Computed values

When a Sb-vacancy complex (VSi–SbSi) in silicon (charge -2, spin 1/2, about D3d symmetry, nucleus: Sb with 6 Si at 2.82 to 2.83 Å, part of the defect, 2.82 Å from the atom with the most spin) is calculated with DD-PBE0 on HSE06 geometries (remark: probably depends on the cell's size; sensitive to the k-mesh), the quadrupole coupling eQVzz/h of ¹²¹Sb is -151 MHz and the net spin on the atom (in its Voronoi cell) is 0.067 electrons.